Computed values

γ-HMnO2 (space group P21/c), Zn substituting for Mn, 25% Zn by mBJ (remark: not the ground state) -> net spin moment of the cell 9.001 μB, largest spin moment on one atom 3.588 μB
InS, I(S) in a sheet, 1 of 18 replaced by PBE+D3(BJ) (remark: doubtful) -> net spin moment of the cell 0.351 μB, largest spin moment on one atom 0.012 μB